DFT results

We ran rev-vdW-DF2 on the band of the bend of OH bonded to two Al (the 4th highest in wavenumber of 4 such; one mode per cell) at the reacting site after the step O-H* + O-HfCl3* → (O)2HfCl2* + HCl (earlier: HfCl4 binds at O-H and loses Cl as HCl) on hydroxylated α-Al2O3(0001), with 15.3 bridging OH per nm² (1.4 nm² cell) (remark: such values missed their lab check in r2SCAN+rVV10; the product may have lower forms; less sure, as it couples to atoms that were held) and found that its harmonic wavenumber is 749 cm-1.